- amorphous SiO2 bearing 4.1 OH groups per square nanometer, C atom (in C2H6Al; bonded to 3 H and Al; one of 2 alike) of reacted AlMe3 (split into C2H6Al (on O) and CH3 (on Si)), areal coverage of 0.69 per square nanometer: HSE06 ΔSCF on r2SCAN+rVV10 geometries (remark: its lab check passed, but had no case like this; one small patch, and a learned potential made the glass; the surface is metastable, as it has a lower form; other products may be lower) E_B(C 1s) (adsorbate-free surface E_vac = 0, calibrated to one experimental line) 288.88 eV